At the HISS level, near-interfacial V_O in model 2 of an amorphous SiO₂/InGaZnO₄ bilayer, both layers amorphous (1.2 Å deep in the a-InGaZnO₄ layer measured from interface 1, bonded to 1 In and 2 Zn) (remark: one site in one model; shallow levels aren't counted; the defect moves or rebonds away from this site; a nearby site is lower; a lower structure may be missing) shows a stable charge state at the a-InGaZnO₄ VBM of 2 e and a q at EF = E_CBM of amorphous InGaZnO₄ of 0.00 e. According to r²SCAN, an O-vacancy defect with NH added, near the a-Al₂O₃/a-InGaZnO₄ heterointerface (2.4 Å deep in a-InGaZnO₄, measured from interface 1) (remark: one site in one model; shallow levels aren't counted) has a stable charge state at the a-InGaZnO₄ VBM of 1 e and a q at EF = E_CBM of amorphous InGaZnO₄ of 0.00 e.